LDA predicts that the (010) face of sinoite (disilicon dinitride oxide) (11.0 Å thick film) has a computed minimum direct band gap of 3.214 eV.

MACE-MPA-0 (machine-learned potential) predicts that a neutral V_O center (next to 6 Mg) in monoclinic Mg5ZnO6 [C2/m] (24-atom host supercell, chemical potentials taken from the elemental phases) has a ΔE_f of 7.45 eV.

PET-OMat-S (machine-learned potential) predicts that orthorhombic InGa3Sb2As2 [Amm2] has a G_VRH of 28.00 GPa, a polycrystalline Young's modulus (Hill) of 70.21 GPa, a frequency of the highest optical mode at Γ in the computed cell of 218.7 cm⁻¹, a ΔH_mix relative to InGa3Sb4 (Amm2) and InGa3As4 (Amm2) of 22.77 meV per atom, a Poisson's ratio ν_H in the Hill approximation of 0.254 and a Vickers hardness (empirical model) of 4.227 GPa.

WC gives a W_Ta center in AlB2-type tantalum diboride (1/8 substitution) a near-Fermi-level density of states (DOS, window half-width ≈ 0.4 eV) of 0.318 states/eV per atom.

AM05 predicts that the (11-20) surface of In3PAs2 [P3m1] (8.6 Å film) (remark: doubtful: it includes the strain energy of another functional's geometry) has a surface energy σ of 0.51 J m⁻².

PET-OMat-S (machine-learned potential) predicts that the (11-20) face of trigonal WAlN2 [P3m1] (4.5 Å thick film) has a surface energy σ of 1.70 J m⁻².

PBE+D3(BJ) predicts that NbSeSBr2 [Cm] has an average volume per atom of 24.5 Å^3/atom.

LDA (VWN) predicts that a two-dimensional (2D) nanosheet of rhombohedral PbSb2Te4 [R-3m] (2 ML) has a computed minimum direct band gap of 0.368 eV.

PBEsol gives a N_Se center (site 2 of 2) in tetragonal Cd2SeS [P-4m2] (1/6 substitution) a lattice constant a of 4.155 Å, a c-axis length of 17.56 Å, a ⟨d_NN⟩ (dopant site, 4-fold coordination) of 2.163 Å and a volumetric strain based on volume per atom of -4.761 %.

PBEsol predicts that the (0001) face of β-silicon nitride [P63/m] (4.4 Å thick film) has a nearest-neighbor distance averaged over all atoms of 1.669 Å, a z_max − z_min of the slab's atomic positions of 3.616 Å and a shortest interatomic distance d_min of 1.612 Å.

r2SCAN predicts that the (010) face of orthorhombic RbCuBr3 [Pbcn] (18.3 Å thick film) (remark: not the ground state) has a computed band gap of 0.49 eV.

PBE predicts that a neutral V_Al center in rhombohedral RuAl2B6 [R-3m] (36-atom host supercell, chemical potentials taken from the elemental phases) has a ΔE_f of -1.57 eV.

rev-vdW-DF2 predicts that the (11-20) face of hexagonal AgCu2Sn [P-6m2] (8.1 Å thick film) (remark: doubtful: the cells may differ in a second way, such as a distortion that only some of them made, so their differences needn't come from the stated change) has a near-Fermi-level density of states (DOS, window half-width ≈ 0.2 eV) of 0.295 states/eV per atom.

PBE gives Ga2NAs [P3m1] a near-Fermi-level density of states (DOS, window half-width ≈ 0.2 eV) of 0.142 states/eV per atom.

LDA predicts that a two-dimensional (2D) nanosheet of orthorhombic CrGaS2Br2 [Pmm2] (1L nanosheet) has a conduction band minimum below the vacuum level of 5.59 eV.

r2SCAN predicts that the (111) face of cubic diamond (carbon) (16.4 Å thick hydrogen-passivated film) has a conduction band minimum below the vacuum level of 0.42 eV.

PET-OMat-S (machine-learned potential) gives LiYAlSi2 [Imm2] (remark: without LO-TO splitting) a highest-frequency Γ mode without LO–TO splitting of 382 cm⁻¹.

AM05 gives the (11-20) face of trigonal InAl2Sb3 [P3m1] (9.0 Å thick film) a conduction band minimum below the vacuum level of 3.73 eV.

r2SCAN gives the (110) face of tetragonal CoCuAl2 [P4/mmm] (8.2 Å thick film) a net spin moment of 0.18 Bohr magnetons per atom.

HSE06@PBE gives the (100) face of tetragonal KMgSb [P4/nmm] (19.4 Å thick film) a computed minimum direct band gap of 1.589 eV.

PBE gives the (010) face of orthorhombic TiPtCuAl3 [Amm2] (3.7 Å thick film) a WF of 3.87 eV.

PBE gives AgCuAu3Sn3 [Pm] a near-Fermi-level density of states (DOS, window half-width ≈ 0.4 eV) of 0.428 states/eV per atom.

Measurements on NaCl (Fm-3m) find a = 5.64 Å (cubic) and a density of 2150 kg/m³ (halite). PBEsol predicts that B1 table salt has a lattice constant a of 5.594 Å, a density of 2.218 g/cm3, a nearest-neighbor distance averaged over all atoms of 2.797 Å and an average distance d_avg from Cl to the 6 nearest atoms of 2.797 Å.

LDA gives Sb2SeSTe [P2/m] (remark: doubtful: it includes the strain energy of another functional's geometry) a ΔH_mix relative to Sb2Se2Te (R-3m) and Sb2S2Te (R-3m) of 0.615 meV per atom.